DFT-r2SCAN run on In4AlSb5 in Cm, Ge substituting for In (site 1 of 4), 1 in 12 finished: cell length a = 15.14 Å, unit cell dimension b = 4.587 Å, cell length c = 11.20 Å, doped-site bond distance d_avg, averaged over the 4 nearest neighbours = 2.731 Å, ΔV_atom/V_atom = -0.053 %
DFT-PBE run on NbMoS3Se, sheet finished: electronic DOS in a window of about ±0.4 eV centered on the Fermi energy = 0.458 states/eV per atom
DFT-PBE run on hexagonal ordered Hf0.5Zr0.5N in #187, (11-20) facet, 9.4 Å slab finished: electronic DOS in a window of about ±0.2 eV centered on the Fermi energy = 0.499 states/eV per atom
PET-OMat-S+D3(BJ) (machine-learned potential) run on GaSe, neutral missing selenium atom in a sheet, supercell of 36 atoms, under gallium-rich conditions finished: formation energy = 1.62 eV
DFT-PBEsol run on tetragonal ordered SrHf0.5Ti0.5O3 in #87, neutral missing titanium atom, pure-element reservoirs, 40-atom supercell finished: formation energy = 16.22 eV
DFT (LDA) run on InGaO3 in Cm, F substituting for O (next to 2 Ga), 1 in 18 (remark: doubtful: it includes the strain energy of another functional's geometry) finished: substitution energy = 0.11 eV
DFT-PBEsol run on diamond cubic Si in Fd-3m, neutral H interstitial, 32-atom cell, from the pure elements finished: formation energy = 1.41 eV
PET-OMat-S (machine-learned potential) run on rhombohedral CuInSe2 in #160, (11-20) facet, 4.1 Å slab finished: γ_surf = 0.22 J/m^2
r2SCAN+D3(BJ) run on Nb3CN2 in P-6m2 finished: electronic DOS in a window of about ±0.2 eV centered on the Fermi energy = 0.396 states/eV per atom
DFT-PBE run on TaNbO5 in P21/m, (010) surface, 9.6 Å film finished: theoretical lowest direct band-gap energy E_dir = 2.140 eV
PBE+D3(BJ) run on rock-salt AlAs, (001) facet, 15.9 Å slab finished: electronic DOS in a window of about ±0.2 eV centered on the Fermi energy = 0.465 states/eV per atom
DFT-r2SCAN run on LiMnAs in P4/nmm, neutral Mn vacancy, 24-atom cell finished: electronic DOS in a window of about ±0.4 eV centered on the Fermi energy = 0.201 states/eV per atom, spin polarization P close to the Fermi level = 49.28 %, total magnetic moment per cell = 3.079 μ_B, largest local magnetic moment (spin contribution) = 3.810 μ_B
r2SCAN+D3(BJ) run on rhombohedral ordered ZnSe0.2Te0.8 in #160, (11-20) facet, 8.5 Å slab finished: conduction band minimum below the vacuum level = 3.31 eV
DFT-PBEsol run on orthorhombic ordered Ti4CSe0.5S0.5 in #21 finished: enthalpy of formation = -0.53 eV/atom
DFT-PBE run on rutile SnO2 in P42/mnm, (100) surface, 9.7 Å film finished: γ_surf = 1.06 J/m^2
DFT (LDA) run on fluorite-type CoSi2 in #225, (111) facet, 15.4 Å slab finished: electronic DOS in a window of about ±0.2 eV centered on the Fermi energy = 0.469 states/eV per atom
DFT-PBEsol run on CuPt-ordered In0.5Ga0.5As finished: cell length a = 4.155 Å, cell length c = 20.43 Å
DFT-r2SCAN run on orthorhombic TiSiGe in #43, (100) facet, 3.7 Å slab finished: workfunction = 3.95 eV
DFT-PBE run on ScInAlN3 in P3m1, (11-20) surface, 9.4 Å film finished: theoretical electronic band gap = 0.38 eV
DFT-PBE run on CaSi, (001) film, approximately 8 Å thick finished: cell length a = 4.525 Å, unit cell dimension b = 10.75 Å, average distance from each atom to its closest neighbor = 2.745 Å, thickness between the outermost atoms = 6.247 Å
PBE+D3(BJ) run on rhombohedral BiSbSe3 in #160, germanium replacing antimony, on 1 of 7 sublattice sites (remark: doubtful: the moment doesn't fit the electron count, so bands are partly filled on this k-mesh) finished: total magnetic moment per cell = 0.684 μ_B, largest local magnetic moment (spin contribution) = 0.071 μ_B
DFT-PBEsol run on rhombohedral YTeF in #166, (11-20) facet, 4.1 Å slab finished: theoretical lowest direct band-gap energy E_dir = 1.946 eV
PBE+D3(BJ) run on WTaS3Se in Pm finished: enthalpy of formation = -0.95 eV/atom
DFT-PBE run on tetragonal TiNiCu in #107 finished: cell length a = 3.135 Å, cell length c = 7.932 Å
SevenNet-0 (machine-learned potential) run on monoclinic HfCo4Al8 in #12, neutral cobalt-on-aluminum antisite (next to 6 Al and 4 Co), pure-element reservoirs, 26-atom supercell finished: formation energy = 0.43 eV
DFT-r2SCAN run on orthorhombic ordered Ta0.5Nb0.5P in #44, (100) facet, 6.7 Å slab finished: workfunction = 4.76 eV
HSE06@PBE run on ZnSiS3 in Cc, (010) surface, 22.2 Å film finished: theoretical lowest direct band-gap energy E_dir = 3.135 eV
DFT (LDA) run on tetragonal Ag6InSn in #123, +3% biaxial strain in the (001) plane finished: cell length a = 5.960 Å, cell length c = 3.950 Å
BLYP run on tetragonal In2AlP2Sb in #119, lead replacing indium, on 1 of 10 sublattice sites (remark: doubtful) finished: total magnetic moment per cell = 0.500 μ_B, largest local magnetic moment (spin contribution) = 0.050 μ_B
DFT-r2SCAN run on rhombohedral CaMgGe2Si2 in #160 finished: electronic DOS in a window of about ±0.4 eV centered on the Fermi energy = 0.170 states/eV per atom
DFT-PBE run on trigonal Ga3PAsSb in #156, (11-20) facet, 6.2 Å slab finished: average distance from each atom to its closest neighbor = 2.461 Å, slab thickness d between the centres of the outermost atoms = 5.009 Å, min. internuclear distance = 2.348 Å
DFT-PBEsol run on rhombohedral Si2CGe in #160, (11-20) facet, 5.3 Å slab finished: γ_surf = 1.29 J/m^2